diamond cubic Si in #227, (As(Si)–Pt(Si)) defect complex, charge 0, spin 1/2, about Cs symmetry, nucleus: Pt with 3 Si at 2.31 to 2.33 Å and 1 As at 2.43 Å, part of the defect and with the most spin by DD-PBE0 on HSE06 geometries (remark: transition-metal guests' couplings missed their lab check; the orbital term is left out, and may be large) -> anisotropic ¹⁹⁵Pt hyperfine coupling constant b (A∥ = a + 2b) 257 MHz
α-quartz SiO2 in #154, Pt(Si) center, charge +1, spin 1/2, about C2 symmetry, nucleus: Pt with 4 O at 1.83 to 1.89 Å, part of the defect and with the most spin by DD-PBE0 on HSE06 geometries (remark: transition-metal guests' couplings missed their lab check; the ground state is unsure; the orbital term is left out, and may be large) -> anisotropic ¹⁹⁵Pt hyperfine coupling constant b (A∥ = a + 2b) -44.6 MHz